DFT results

compound, space group, case, measured, functional, calculated band gap [eV]
AgTe₂O₅, "C2/c, no. 15", on the lattice of AgSe2O5, -, HSE06+D3(BJ), 0.00
Li, Im-3m, -, "band gap = 0 eV (bcc, a metal, no gap)", r2SCAN+D3(BJ), 0.00